Simulation summary

GGA-PBE gives a neutral As-site vacancy (V$_{\mathrm{As}}$) (site 2 of 2) in trigonal In$_{3}$PAs$_{2}$ (space group P3m1, #156) (24-atom simulation cell) (remark: doubtful: the moment doesn't fit the electron count, so bands are partly filled on this k-mesh) a net spin magnetic moment per cell of 0.776 μB and a largest local spin magnetic moment μ$_{spin}$ of 0.056 μB.

PBE+D3 predicts that Al substituting for Ge in Si2GeO6 (space group C2) (1 in 4) has a net spin magnetic moment per cell of 0.999 μB and a largest local spin magnetic moment μ$_{spin}$ of 0.152 μB.

LDA gives Fe substituting for Mo (Fe$_{\mathrm{Mo}}$) (site 1 of 2) in trigonal W$_{2}$Mo$_{2}$S$_{3}$Se$_{5}$ (space group P3m1, #156) (sublattice concentration 1/6) a net spin magnetic moment per cell of 2 μB and a largest local spin magnetic moment μ$_{spin}$ of 1.334 μB.

WC predicts that a neutral N-site vacancy (V$_{\mathrm{N}}$) (next to 1 In, 4 Sc and 1 Y) in tetragonal YSc$_{2}$InN$_{4}$ (space group I4/mmm, #139) (32-atom simulation cell) (remark: doubtful) has a net spin magnetic moment per cell of 0.395 μB and a largest local spin magnetic moment μ$_{spin}$ of 0.075 μB.

GGA-PBEsol predicts that a neutral Cd-site vacancy (V$_{\mathrm{Cd}}$) in rhombohedral CdMnS$_{2}$ (space group R3m, #160) (28-atom simulation cell) has a net spin magnetic moment per cell of 33 μB and a largest local spin magnetic moment μ$_{spin}$ of 3.948 μB.

revTPSS gives C substituting for N (C$_{\mathrm{N}}$) (site 2 of 4) in triclinic Al$_{2}$TaNbN$_{4}$O$_{2}$ (space group P1, #1) (with 25% carbon) a net spin magnetic moment per cell of 1 μB and a largest local spin magnetic moment μ$_{spin}$ of 0.330 μB.

r²SCAN gives F substituting for O (F$_{\mathrm{O}}$) in tetragonal CsAuO (space group I4/mmm, #139) (with 8.33% fluorine) a net spin magnetic moment per cell of 1 μB and a largest local spin magnetic moment μ$_{spin}$ of 0.156 μB.

vdW-DF-cx gives a neutral Ag-site vacancy (V$_{\mathrm{Ag}}$) in tetragonal AgAuF$_{4}$ (space group I4/mcm, #140) (24-atom simulation cell) a net spin magnetic moment per cell of 0.981 μB and a largest local spin magnetic moment μ$_{spin}$ of 0.206 μB.

GGA-PBEsol gives Ga substituting for Ge (Ga$_{\mathrm{Ge}}$) (site 1 of 2) in monoclinic SnGe$_{2}$N$_{4}$ (space group P2$_{1}$/m, #11) (sublattice concentration 1/12) (remark: doubtful) a net spin magnetic moment per cell of 0.195 μB and a largest local spin magnetic moment μ$_{spin}$ of 0.164 μB.

r²SCAN predicts that Fe substituting for Ti (Fe$_{\mathrm{Ti}}$) in rhombohedral TiTaW$_{2}$Mo$_{4}$ (space group R$\bar{3}$m, #166) (sublattice concentration 1/4) (remark: doubtful) has a net spin magnetic moment per cell of 1.861 μB.

GGA-PBEsol gives neutral Ga on the As site (Ga$_{\mathrm{As}}$) (site 4 of 6) in trigonal In$_{2}$Ga$_{3}$AlAs$_{6}$ (space group P3m1, #156) (36-atom simulation cell) (remark: doubtful: the moment doesn't fit the electron count, so bands are partly filled on this k-mesh) a net spin magnetic moment per cell of 0.875 μB and a largest local spin magnetic moment μ$_{spin}$ of 0.083 μB.

GGA-PBEsol predicts that a neutral Ge-site vacancy (V$_{\mathrm{Ge}}$) (site 2 of 7) in trigonal Ge$_{7}$Si$_{5}$ (space group P3m1, #156) (48-atom simulation cell) (remark: doubtful: the moment doesn't fit the electron count, so bands are partly filled on this k-mesh) has a net spin magnetic moment per cell of 0.660 μB and a largest local spin magnetic moment μ$_{spin}$ of 0.063 μB.

r²SCAN predicts that a neutral As-site vacancy (V$_{\mathrm{As}}$) (next to 3 Al and 1 Ga) in monoclinic GaAl$_{3}$PAs$_{3}$ (space group Pm, #6) (32-atom simulation cell) has a net spin magnetic moment per cell of 1 μB and a largest local spin magnetic moment μ$_{spin}$ of 0.117 μB.

GGA-PBEsol predicts that N substituting for S (N$_{\mathrm{S}}$) in defect chalcopyrite ZnGa$_{2}$S$_{4}$ (sublattice concentration 1/20) has a net spin magnetic moment per cell of 1 μB and a largest local spin magnetic moment μ$_{spin}$ of 0.486 μB.

GGA-PBE predicts that a neutral Al-site vacancy (V$_{\mathrm{Al}}$) in rhombohedral AlGaO$_{3}$ (space group R3c, #161) (40-atom simulation cell) has a net spin magnetic moment per cell of 2.999 μB and a largest local spin magnetic moment μ$_{spin}$ of 0.435 μB.

GGA-PBE gives Cl substituting for O (Cl$_{\mathrm{O}}$) in rhombohedral MnO (space group R$\bar{3}$m, #166) (sublattice concentration 1/14) (remark: doubtful) a net spin magnetic moment per cell of 0.007 μB and a largest local spin magnetic moment μ$_{spin}$ of 4.010 μB.

revPBE gives Ru substituting for Co (Ru$_{\mathrm{Co}}$) in cubic MoCoSi (space group F$\bar{4}$3m, #216) (with 25% ruthenium) a net spin magnetic moment per cell of 0.000 μB and a largest local spin magnetic moment μ$_{spin}$ of 0.000 μB.

GGA-PBEsol predicts that N substituting for O (N$_{\mathrm{O}}$) (next to 2 Sn) in orthorhombic Ba$_{3}$Ti$_{2}$SnO$_{9}$ (space group Cmm2, #35) (with 11.1% nitrogen) has a net spin magnetic moment per cell of 1 μB and a largest local spin magnetic moment μ$_{spin}$ of 0.508 μB.

HSE gives Br substituting for Te (site 1 of 3) in a sheet of Sb4S3Te3 (1 in 6) (remark: doubtful) a net spin magnetic moment per cell of 0.498 μB and a largest local spin magnetic moment μ$_{spin}$ of 0.044 μB.

GGA-PBE predicts that a neutral Ag-site vacancy (V$_{\mathrm{Ag}}$) in tetragonal AgReO$_{4}$ (space group I4$_{1}$/a, #88) (48-atom simulation cell) has a net spin magnetic moment per cell of 1 μB and a largest local spin magnetic moment μ$_{spin}$ of 0.096 μB.

LDA predicts that a neutral As-site vacancy (V$_{\mathrm{As}}$) (next to 1 Ga and 3 In) in rhombohedral In$_{2}$GaAlAs$_{4}$ (space group R3m, #160) (32-atom simulation cell) (remark: doubtful) has a net spin magnetic moment per cell of 0.249 μB and a largest local spin magnetic moment μ$_{spin}$ of 0.048 μB.

GGA-PBE gives a neutral Mg-site vacancy (V$_{\mathrm{Mg}}$) in cubic Sc$_{2}$MgO$_{4}$ (space group Fd$\bar{3}$m, #227) (28-atom simulation cell) a net spin magnetic moment per cell of 2 μB and a largest local spin magnetic moment μ$_{spin}$ of 0.235 μB.

HSE gives a neutral As-site vacancy (V$_{\mathrm{As}}$) (site 1 of 3) in triclinic Al$_{5}$PSbAs$_{3}$ (space group P1, #1) (30-atom simulation cell) (remark: doubtful) a net spin magnetic moment per cell of 0.000 μB and a largest local spin magnetic moment μ$_{spin}$ of 0.000 μB.

GGA-PBEsol gives a neutral Si-site vacancy (V$_{\mathrm{Si}}$) in rhombohedral Ge$_{3}$Si$_{3}$N$_{8}$ (space group R3, #146) (28-atom simulation cell) a net spin magnetic moment per cell of 4.001 μB and a largest local spin magnetic moment μ$_{spin}$ of 0.492 μB.